Computed values

1. MgAu4Zn3 (R-3m), start: r²SCAN: G0W0 from r2SCAN lifetime of electrons at 2 eV by G0W0 21.0 fs, inelastic mean free path of electrons at 2 eV by G0W0 25.9 nm, lifetime of holes at 2 eV by G0W0 14.6 fs, inelastic mean free path of holes at 2 eV by G0W0 15.1 nm, inelastic mean free path of electrons at 5 eV by G0W0 4.5 nm
2. TcRuSi (Pnma): DFT (r2SCAN) bulk modulus 274 GPa
3. TlBiTe2 (R-3m): r2SCAN, of the electrons alone, at long wavelengths birefringence 0.275, refractive index 4.823
4. Cu(BF4)F (P-1): r2SCAN+U+rVV10 largest atomic moment 0.80 μB, magnetisation 0.00 T, lead of parallel spins over the best other order -12 meV per magnetic atom
5. GeSi (P-3m1): hybrid DFT (HSE06) energy of formation 0.03 eV/atom
6. VO(SO4) (C2), temperature: 300: Boltzmann equation in r2SCAN+U (remark: without scattering by spins) mean lattice thermal conductivity at 300 K by the Boltzmann equation in r2SCAN+U 6.34 W/(m K)
7. InGeS (P-3m1): r2SCAN+rVV10 net moment 0.00 μB/atom
8. TaMg2N3 (C2/m): DFT (r2SCAN) energy of formation -1.32 eV/atom
9. Al3IrTa2(21-30) surface (P6_3/mmc): DFT (r2SCAN) surface energy 2.24 J/m2
10. MoTeO6 (R-3): DFT (r2SCAN) energy of formation -1.45 eV/atom
11. Al2SiO5 (I4_1/amd), temperature: 300: Boltzmann equation in the hybrid HSE06 mean lattice thermal conductivity at 300 K by the Boltzmann equation in HSE06 18.12 W/(m K), lattice thermal conductivity in HSE06 at 300 K in the worst direction 9.10 W/(m K), ratio of the best direction's lattice thermal conductivity to the worst's at 300 K by the Boltzmann equation in HSE06 2.48, mean width of the phonons, as a share of their frequency, at 300 K by the Boltzmann equation in HSE06 1.64 %, share of the lattice thermal conductivity that is tunnelling between modes at 300 K by the Boltzmann equation in HSE06 5.58 %; vs lab value: Al2SiO5 (sillimanite, Pnma): thermal conductivity 9.09 W/(m K) (polycrystal, 298 K)
12. CaGe3Te4 (R3m): r2SCAN+rVV10 shear modulus 20 GPa, Young's modulus 51 GPa
13. Rh2SrO4 (P2_1/m): DFT (r2SCAN) density 6.34 g/cm³, energy above competing phases -34 meV/atom, cohesive energy 5.03 eV/atom
14. Sn3ZnO7 (Pmn2_1): DFT (r2SCAN) volume 12.0 Å³/atom
15. GaAcO3 (R-3c): hybrid DFT (HSE06) computed band gap 4.86 eV
16. Sc2HgSe4 (Fd-3m): DFT (r2SCAN) shear modulus 20 GPa, Young's modulus 55 GPa
17. SnIn3 (Pm-3m): DFT (r2SCAN) volume 26.5 Å³/atom
18. Os3Al2Ge2Si (P-4n2), (110) surface: DFT (r2SCAN) (remark: may be polar) surface energy 2.29 J/m2
19. Cs2Tl8Al10HfGe9O40 (P-4): hybrid DFT (HSE06) net moment 0.00 μB/atom
20. Nb4Ti2O (C2/m), spin-orbit: if heavy: DFT (r2SCAN) logarithmic mean energy of the phonons that couple in r2SCAN, with any correction for spin-orbit coupling 14.6 meV, London penetration depth without defects in r2SCAN, with any correction for spin-orbit coupling 52 nm, coherence length without defects 24 nm, spread of the superconducting gap over the Fermi surface in r2SCAN, with any correction for spin-orbit coupling 26 %, product of λ and the phonons' mean square energy in r2SCAN, with any correction for spin-orbit coupling 447 meV²
21. SnZrO4 (P-42_1m), temperature: 300: Boltzmann equation in PET-MAD, on a structure that the potential relaxed and DFT didn't mean lattice thermal conductivity at 300 K by the Boltzmann equation in a learned potential 21.77 W/(m K), lattice thermal conductivity in its best direction at 300 K by the Boltzmann equation in a learned potential 24.52 W/(m K), lattice thermal conductivity in its worst direction at 300 K by the Boltzmann equation in a learned potential 20.40 W/(m K), ratio of the best direction's lattice thermal conductivity to the worst's at 300 K by the Boltzmann equation in a learned potential 1.20, mean lattice thermal conductivity with one isotope of each element at 300 K by the Boltzmann equation in a learned potential 22.40 W/(m K), mean width of the phonons, as a share of their frequency, at 300 K by the Boltzmann equation in a learned potential 1.30 %
22. Au3Si4P4H (R3m): Meep, on r2SCAN with the gap of HSE06 wire-grid extinction ratio at 248 nm 40.5 dB, wire-grid transmittance at 248 nm 40 %
23. Sc4SrO6 (Cmcm): r2SCAN, for the best-conducting or the mean polarisation energy of the lowest plasmon for the best-conducting or the mean polarisation 2.28 eV
24. Sn3S4 (C2/m): r2SCAN+rVV10 energy of formation -0.43 eV/atom